First-principles data

Ag4C2S3O3 (Pm) was studied in r²SCAN+D4 (remark: doubtful: the cell and its end members may not have kept one structure), where its energy of mixing ΔE_mix (reference states: Ag2CO3 and Ag2CS3, both in space group P21/m) equals -7.985 meV atom⁻¹.